First-principles data

## Ba2Ir2Zn (R-3m)
HSEsol results
calculated E_g: 0.00 eV

## O4S3Y4 (Amm2)
r2SCAN+D3(BJ) results
V/N: 16.7 Å3/atom

## LaLu3S8 (P1)
DFT-PBEsol results
V/N: 22.1 Å3/atom

## C4GeSi4Sn (I-4)
vdW-DF2 results
E_form: 0.21 eV atom⁻¹

## tin carbide (SnC) (R3m)
DFT-PBEsol results
V/N: 15.9 Å3/atom

## AsGeNa (R3m)
MS2 results
V/N: 23.4 Å3/atom

## HfRhPt (P63/mmc)
vdW-DF-cx results
DOS within ~0.2 eV of E_F: 0.585 states/eV per atom

## HfPtS4 (P-3m1), (0001)-plane biaxial strain: +2%, cell clamped out of plane
optB88-vdW results
remark: without LO-TO splitting
maximum zone-center phonon frequency (no LO-TO splitting): 321 cm-1